Relaxed structures from a DFT study of the aqueous equilibrium [Zr(OH)2(H2O)6]²⁺ + C2H4O3 ⇌ [Zr(C2H3O3)(OH)(H2O)5]²⁺ + 2 H2O; ligand, in any protonation state: glycolate

They can include metastable forms and fragments. Learned potentials proposed many of the starting structures.

A dissolved species (2 C, 14 H, 9 O and 1 Zr atoms, charge +2, singlet), relaxed in B3LYP-D4 in a continuum of water:
26
pbc="F F F"
Zr 0.173 0.098 -0.011
O -1.736 0.589 -0.232
C -2.805 -0.244 0.123
C -2.256 -1.51 0.772
O -0.953 -1.543 0.798
O -2.978 -2.401 1.216
H -3.399 -0.533 -0.762
H -3.485 0.258 0.833
O 0.065 -1.402 -1.718
O 0.361 0.408 2.209
O 1.637 -1.564 0.653
O 0.51 1.108 -2.042
O 2.357 0.948 -0.061
O 0.127 2.362 0.479
H -0.063 -2.331 -1.462
H 0.749 -1.395 -2.409
H 0.654 -0.323 2.779
H 0.746 1.228 2.557
H 1.23 -2.437 0.778
H 2.442 -1.704 0.127
H 0.739 2.053 -2.054
H -0.188 0.989 -2.709
H 2.856 0.928 -0.895
H 2.979 0.686 0.637
H -0.663 2.837 0.173
H 0.898 2.894 0.221

A dissolved species (2 C, 14 H, 9 O and 1 Zr atoms, charge +2, singlet), relaxed in B3LYP-D4 in a continuum of water:
26
pbc="F F F"
Zr 0.242 -0.273 -0.193
O -0.924 1.695 -0.301
C -0.492 2.828 0.455
C 0.548 2.333 1.445
O 0.893 1.089 1.289
O 1.011 3.076 2.303
H -0.031 3.58 -0.203
H -1.339 3.28 0.991
O 1.168 0.445 -1.789
O 0.167 -2.477 -0.744
O 2.458 -0.863 -0.02
O 0.66 -1.566 1.742
O -1.734 -0.571 0.916
O -1.389 -0.474 -1.791
H -1.349 1.945 -1.138
H 0.723 1 -2.448
H 0.905 -3.061 -0.501
H -0.106 -2.727 -1.643
H 2.676 -1.624 0.544
H 2.943 -0.967 -0.854
H 0.628 -1.054 2.567
H 0.125 -2.363 1.896
H -1.996 -1.454 1.225
H -2.54 -0.126 0.605
H -2.147 -1.064 -1.645
H -1.1 -0.609 -2.709

A dissolved species (2 C, 12 H, 8 O and 1 Zr atoms, charge +2, singlet), relaxed in B3LYP-D4 in a continuum of water:
23
pbc="F F F"
Zr -0.403 -0.374 -0.183
O 1.675 0.421 -0.43
C 2.688 0.245 0.563
C 2.045 -0.524 1.701
O 0.794 -0.83 1.501
O 2.675 -0.819 2.709
H 3.532 -0.33 0.153
H 3.047 1.221 0.925
O -2.579 -0.015 -0.686
O -0.743 1.652 0.779
O -1.697 -1.424 1.328
O -0.324 0.846 -2.088
O -0.169 -1.905 -1.291
H -2.819 0.512 -1.467
H -0.054 -2.539 -2.009
H -1.468 2.244 0.518
H -0.596 1.779 -2.073
H -2.436 -1.996 1.057
H 1.99 0.869 -1.233
H -3.242 0.176 0
H -0.01 2.211 1.085
H -0.684 0.458 -2.904
H -1.224 -1.878 2.046

A dissolved species (2 C, 16 H, 10 O and 1 Zr atoms, charge +2, singlet), relaxed in B3LYP-D4 in a continuum of water:
29
pbc="F F F"
Zr -0.687 -0.197 -0.122
O 3.338 -0.039 -0.07
C 3.111 1.342 -0.302
C 1.702 1.801 0.052
O 0.931 0.916 0.602
O 1.334 2.951 -0.209
H 3.834 1.97 0.245
H 3.251 1.53 -1.377
O -0.226 0.083 -2.027
O -2.738 -0.062 -1.204
O -2.39 0.116 1.405
O -0.135 -1.073 1.979
O -1.288 2.033 -0.268
O -1.504 -2.312 -0.248
O 1.124 -1.612 -0.476
H 3.544 -0.18 0.867
H 0.539 -0.356 -2.427
H -2.722 -0.337 -2.135
H -3.549 -0.43 -0.814
H -2.117 0.097 2.338
H -2.979 0.883 1.304
H -0.473 -1.949 2.228
H 0.813 -1.076 2.191
H -1.86 2.264 -1.018
H -0.496 2.621 -0.308
H -1.07 -3.053 0.207
H -2.461 -2.461 -0.173
H 1.206 -2.374 0.12
H 1.967 -1.095 -0.361

A dissolved species with 12 outer waters (2 C, 38 H, 21 O and 1 Zr atoms, charge +2, singlet), relaxed in B3LYP-D4 in a continuum of water:
62
pbc="F F F"
Zr -0.896 0.342 -0.008
O -2.731 0.663 -0.77
C -3.808 -0.212 -0.615
C -3.386 -1.364 0.282
O -2.157 -1.295 0.665
O -4.166 -2.276 0.601
H -4.138 -0.629 -1.586
H -4.682 0.291 -0.162
O -0.385 -1.218 -1.566
O -1.058 0.722 2.185
O 0.478 -1.238 1.073
O -0.441 1.464 -1.948
O 1.292 1.068 0.164
O -1.17 2.61 0.357
H -0.498 -2.17 -1.273
H 0.576 -1.12 -1.809
H -1.185 -0.078 2.774
H -0.261 1.198 2.535
H 0.04 -2.052 1.417
H 1.23 -1.553 0.547
H 0.373 2.014 -2.044
H -0.65 1.023 -2.809
H 1.577 1.826 -0.42
H 1.534 1.293 1.094
H -1.404 3.058 -0.471
H -0.482 3.187 0.788
O 1.299 1.957 2.724
H 1.179 2.901 2.461
H 1.859 1.943 3.514
O -1.234 -0.091 -4.011
H -1.051 -0.797 -3.358
H -0.626 -0.264 -4.746
O -3.161 -4.305 2.092
H -3.548 -3.577 1.537
H -3.34 -5.121 1.601
O -0.605 -3.557 2.072
H -1.538 -3.915 2.106
H -0.04 -4.206 2.519
O 0.626 4.268 1.502
H 1.234 4.67 0.835
H 0.21 5.01 1.966
O 3.758 1.291 -3.009
H 3.683 1.282 -3.975
H 3.32 0.462 -2.708
O 1.878 2.816 -1.721
H 2.64 2.433 -2.219
H 2.112 3.717 -1.408
O 2.289 5.244 -0.472
H 3.196 5.451 -0.193
H 1.972 6.048 -0.913
O -0.707 -3.738 -0.783
H -0.12 -4.404 -1.169
H -0.576 -3.796 0.188
O 2.276 -0.745 -1.81
H 2.149 -0.151 -1.043
H 2.597 -1.592 -1.416
O 2.836 -3.159 -0.618
H 1.979 -3.584 -0.453
H 3.273 -3.139 0.248
O -1.425 -1.388 3.771
H -0.908 -1.335 4.589
H -1.088 -2.181 3.302

A dissolved species with 12 outer waters (2 C, 38 H, 21 O and 1 Zr atoms, charge +2, singlet), relaxed in B3LYP-D4 in a continuum of water:
62
pbc="F F F"
Zr -0.78 0.484 -0.186
O -2.666 1.21 -0.551
C -3.82 0.42 -0.443
C -3.444 -0.947 0.104
O -2.177 -1.125 0.232
O -4.293 -1.804 0.403
H -4.306 0.275 -1.426
H -4.565 0.882 0.228
O -0.955 -0.628 -2.139
O -0.845 0.339 1.999
O 0.458 -1.409 0.161
O -0.084 1.771 -1.928
O 1.348 1.163 0.264
O -0.829 2.692 0.674
H -1.141 -1.619 -2.163
H -0.281 -0.44 -2.81
H -0.954 -0.534 2.484
H -0.378 0.992 2.584
H -0.019 -2.271 0.27
H 1.163 -1.58 -0.532
H 0.342 2.632 -1.678
H -0.857 2.023 -2.502
H 2.036 1.244 -0.447
H 1.784 0.675 1
H -1.733 3.035 0.583
H -0.239 3.325 0.186
O 0.831 4.091 -0.912
H 0.585 4.93 -1.33
H 1.813 4.126 -0.748
O -1.154 -1.917 3.331
H -0.32 -2.41 3.358
H -1.793 -2.523 2.886
O 4.348 -0.84 0.015
H 5.235 -1.16 0.236
H 3.833 -0.823 0.854
O -2.891 -3.569 1.945
H -3.436 -4.261 2.347
H -3.496 -3.01 1.391
O 3.475 1.348 -1.364
H 3.949 0.591 -0.944
H 3.415 1.141 -2.309
O 2.431 -0.657 1.989
H 1.685 -1.18 1.627
H 2.364 -0.707 2.954
O -0.715 -3.852 0.339
H -0.159 -4.614 0.56
H -1.494 -3.882 0.949
O 3.497 3.988 -0.571
H 3.623 3.044 -0.827
H 3.784 4.041 0.354
O 0.266 2.391 3.305
H 0.02 2.862 2.485
H 1.236 2.385 3.309
O -2.458 2.47 -2.956
H -2.842 1.898 -3.639
H -2.715 2.055 -2.094
O 2.378 -1.879 -1.617
H 3.188 -1.637 -1.112
H 2.463 -2.825 -1.806
O -1.502 -3.191 -2.191
H -1.001 -3.682 -2.859
H -1.205 -3.549 -1.319

A dissolved species with 12 outer waters (2 C, 38 H, 21 O and 1 Zr atoms, charge +2, singlet), relaxed in B3LYP-D4 in a continuum of water:
62
pbc="F F F"
Zr 0.1 0.627 -0.038
O -1.093 2.499 -0.61
C -0.822 3.747 0.01
C 0.167 3.5 1.13
O 0.593 2.287 1.211
O 0.53 4.402 1.893
H -0.377 4.455 -0.708
H -1.742 4.194 0.422
O 1.124 1.06 -1.711
O 0.375 -1.652 -0.323
O 2.336 0.339 0.529
O 0.265 -0.232 2.059
O -1.997 0.311 0.899
O -1.346 0.004 -1.651
H -1.4 2.628 -1.566
H 0.709 1.247 -2.578
H 1.182 -2.03 0.137
H 0.446 -1.907 -1.258
H 2.592 -0.594 0.725
H 2.987 0.677 -0.132
H 0.906 0.103 2.741
H -0.098 -1.089 2.396
H -1.95 0.071 1.838
H -2.638 -0.312 0.481
H -2.142 -0.515 -1.406
H -0.975 -0.45 -2.454
O 2.138 -2.403 3.649
H 1.17 -2.546 3.583
H 2.228 -1.451 3.844
O 2.564 -2.323 0.996
H 2.479 -2.442 1.983
H 3.259 -2.923 0.688
O -0.023 1.323 -4.303
H -0.262 0.374 -4.385
H 0.469 1.554 -5.105
O -3.357 -1.566 -0.606
H -2.938 -2.32 -0.12
H -4.311 -1.608 -0.44
O -0.665 -1.343 -3.857
H 0.075 -1.964 -3.775
H -1.492 -1.886 -3.766
O 3.747 1.428 -1.553
H 2.794 1.338 -1.824
H 4.23 0.782 -2.09
O -3.029 -2.57 -3.326
H -3.043 -3.539 -3.308
H -3.196 -2.297 -2.399
O -1.807 2.953 -3.064
H -1.227 2.367 -3.612
H -2.715 2.667 -3.252
O 2.506 3.203 3.527
H 1.805 3.657 3.001
H 2.619 3.744 4.323
O 1.926 0.57 4.005
H 2.158 1.522 3.846
H 1.434 0.573 4.84
O -0.638 -2.562 3.101
H -1.324 -2.447 3.776
H -1.088 -2.966 2.321
O -1.683 -3.282 0.662
H -1.597 -4.198 0.354
H -0.938 -2.791 0.249

A dissolved species with 12 outer waters (2 C, 38 H, 21 O and 1 Zr atoms, charge +2, singlet), relaxed in B3LYP-D4 in a continuum of water:
62
pbc="F F F"
Zr 0.85 0.713 0.513
O -0.39 2.603 -0.106
C -0.053 3.868 0.446
C 1.005 3.679 1.516
O 1.444 2.465 1.645
O 1.397 4.628 2.195
H 0.349 4.538 -0.331
H -0.939 4.344 0.895
O 1.809 1.275 -1.195
O 1.036 -1.535 0.289
O 3.145 0.4 0.795
O 1.347 -0.211 2.576
O -1.047 0.681 1.658
O -0.683 0.1 -0.96
H -0.496 2.673 -1.095
H 1.334 1.852 -1.816
H 1.835 -1.924 0.72
H 0.999 -1.941 -0.641
H 3.428 -0.512 1.046
H 3.585 0.61 -0.045
H 1.844 0.369 3.21
H 0.608 -0.633 3.072
H -1.213 0.019 2.374
H -1.924 0.996 1.287
H -1.374 -0.6 -0.785
H -0.5 0.105 -1.933
O -1.5 -2.402 -3.131
H -2 -2.277 -2.288
H -1.977 -3.074 -3.639
O -0.995 -1.295 3.464
H -1.436 -1.457 4.312
H -1.141 -2.085 2.891
O -2.488 -1.815 -0.657
H -2.153 -2.357 0.094
H -3.375 -1.475 -0.402
O 2.333 -0.492 -3.164
H 3.164 -0.331 -3.635
H 2.297 0.152 -2.407
O -3.367 1.557 0.758
H -3.945 0.819 0.458
H -3.207 2.094 -0.034
O -0.349 0.063 -3.664
H -0.822 -0.799 -3.693
H 0.607 -0.16 -3.71
O -4.904 -0.631 -0.005
H -5.519 -0.504 -0.745
H -5.443 -1.007 0.709
O 1.066 -2.661 -2.059
H 1.591 -1.994 -2.559
H 0.177 -2.652 -2.481
O 3.439 -2.258 1.377
H 3.51 -2.536 2.305
H 4.038 -2.839 0.883
O -0.29 2.695 -2.747
H -0.592 3.424 -3.309
H -0.5 1.862 -3.223
O -1.086 -3.023 1.379
H -0.278 -2.589 1.021
H -0.893 -3.973 1.395
O 2.642 1.669 4.002
H 3.608 1.595 3.966
H 2.392 2.191 3.207
